We ran r²SCAN on Sr₆ZrO₈ in #225 and found that its volumetric mass density is 4.74 g/cc, its energy above the convex hull of competing phases is 19 meV per atom and its atomisation energy per atom is 5.77 eV/atom.
We ran r²SCAN on BaSr₃Ti₄O₁₂ in #107 and found that its volumetric mass density is 5.34 g/cc, its energy above the convex hull of competing phases is 5 meV per atom and its atomisation energy per atom is 6.45 eV/atom.
When A-type lanthanum oxide is calculated with G0W0@r²SCAN, the calculated fundamental band gap from G₀W₀ is 5.76 eV. In the lab, La2O3 (P-3m1) shows a band gap of 6.0 eV.
We ran HSEsol on Ag₈PbCd₃Zn₁₂Ga₈S₃₂ in #1 and found that its net magnetic moment μ is 0.00 μB per atom.
We ran r²SCAN on the HfNb₃C₄(311̄) surface in #12 and found that its work function Φ is 3.46 eV.
We ran r²SCAN on Ti₅Mn₄In in #123 and found that its volumetric mass density is 6.48 g/cc, its atomisation energy per atom is 4.02 eV/atom and its N(EF) is 0.61 per eV per atom.
When Cs₆CdSe₄ in #186 is calculated with DD-r²SCANH with spin-orbit coupling, the calculated electronic band gap is 3.32 eV.
When Na2Sr6Ni in Fm-3m is calculated with r²SCAN+rVV10, the modulus of rigidity is 7 GPa and the E is 18 GPa.
When the BaAs₃(100) surface in #12 is calculated with r²SCAN+rVV10, the work function Φ is 4.13 eV.
We ran r²SCAN+D4 on Sb₂AsSe in #8 and found that its formation enthalpy is 0.00 eV/atom.
When Sr2W2N5 in C2/m is calculated with r²SCAN, the calculated electronic band gap is 0.00 eV.
When Dy₃Cd₅ in #65 is calculated with r²SCAN, the average vacancy-set energy is 1.07 eV.